SrTiSiO5 [C2/c, no. 15], Al_Si defect, at the allowed chemical potentials that minimize its formation energy / r²SCAN with HSE06 band edges / defect formation energy E^f for a mid-gap Fermi level 0.68 eV
olivine-type Mg2SnS4, V_Mg defect, 4c position, (x, y, z) = (0.23, 0.25, 0.5), growth chemical potentials minimizing the defect's E_form / r²SCAN with HSE06 band edges (remark: further charges may be stable) / defect formation energy E^f for a mid-gap Fermi level 1.60 eV
HgCd3Se4 [Pmn21, no. 31], Co_Cd defect, lattice site 2a (0 0.83 0.5), growth environment most favourable for its incorporation / r²SCAN+rVV10 with HSE06 band edges / defect formation energy E^f for a mid-gap Fermi level 0.16 eV
Ag2GeTe2S [Cmc21, no. 36], V_Te defect, at the allowed chemical potentials that minimize its formation energy / r²SCAN+rVV10 with HSE06 band edges (remark: further charges may be stable) / defect formation energy E^f for a mid-gap Fermi level 1.02 eV
K7BaY2B15O30 [R32], Zr on Y's site, in the growth that favours it most / r²SCAN with HSE06 band edges (remark: further charges may be stable) / defect formation energy E^f for a mid-gap Fermi level -0.63 eV
3C-SiC, Li_Si defect, at the allowed chemical potentials that minimize its formation energy / r²SCAN with HSE06 band edges (remark: further charges may be stable) / defect formation energy E^f for a mid-gap Fermi level 5.04 eV
luzonite Ga3AlAs4 [P-43m], Si on Al's site, in the growth that favours it most / r²SCAN with HSE06 band edges / defect formation energy E^f for a mid-gap Fermi level 0.33 eV
YCuOSe [P4/nmm, no. 129], Se_O defect, at the allowed chemical potentials that minimize its formation energy / r²SCAN with HSE06 band edges / defect formation energy E^f for a mid-gap Fermi level 3.57 eV
BaSr3O4 [Cmmm], Sr on Ba's site, in the growth that favours it most / r²SCAN with HSE06 band edges (remark: Its formation energy is below zero at every Fermi level, so either the crystal takes up this defect in bulk, or a competing phase that would limit it isn't listed) / defect formation energy E^f for a mid-gap Fermi level -0.36 eV
defect chalcopyrite ZnGa2Se4 [I-4], interstitial H, in the growth that favours it most / r²SCAN with HSE06 band edges / defect formation energy E^f for a mid-gap Fermi level 1.49 eV
SbAs3Se6 [P21/m, no. 11], Sn_Sb defect, at the allowed chemical potentials that minimize its formation energy / r²SCAN+rVV10 with HSE06 band edges / defect formation energy E^f for a mid-gap Fermi level 0.20 eV
ZnBe2S3 [Fdd2, no. 43], Al_Be defect, lattice site 8a (0 0 0.5), growth environment most favourable for its incorporation / r²SCAN with HSE06 band edges (remark: further charges may be stable) / defect formation energy E^f for a mid-gap Fermi level -0.01 eV